{"compound": "zinc-blende Ge0.5Si0.5", "space_group": "F-43m, #216", "method": "HSE06+D3", "low-frequency dielectric constant": 12.1}
{"compound": "tetragonal strontium digermanide", "space_group": "I41/amd, #141", "system": "(112) surface plane", "method": "r2SCAN", "specific surface energy [J/m2]": 0.51}
{"compound": "trigonal BiCuTe2", "space_group": "P3m1, #156", "method": "r2SCAN", "net magnetic moment μ [Bohr magnetons per atom]": 0.00}
{"compound": "Ba2PbTiO6", "space_group": "Fm-3m", "method": "HSE06", "computed smallest direct gap [eV]": 3.00}
{"compound": "tetragonal BaCdSi", "space_group": "P4/nmm, #129", "method": "r2SCAN+rVV10", "net magnetic moment μ [Bohr magnetons per atom]": 0.00}
{"compound": "monoclinic K5CuO4", "space_group": "P21/c, #14", "method": "r2SCAN+U", "calculated density [g/cm³]": 2.93, "E_compound − E_competing phases [meV per atom]": 54}
{"compound": "BaGe2P2", "space_group": "P42mc", "method": "r2SCAN", "shear modulus μ [GPa]": 35, "modulus of elasticity [GPa]": 86}
{"compound": "wurtzite AlAs", "space_group": "P63mc", "method": "DD-r2SCANH with spin-orbit coupling", "smallest vertical gap relative to the band gap E_g, both from DD-r2SCANH [eV]": 0.21}